Computed values

| Crystal | Symmetry | System | Functional | Lowest optical phonon at the zone centre (negative if imaginary) [cm⁻¹] |
|---|---|---|---|---|
| tetragonal ZnGeAs2 (zinc germanium arsenide) | I-42d | fixed ZnGeP2 cell | DFT-PBEsol | 33.82 |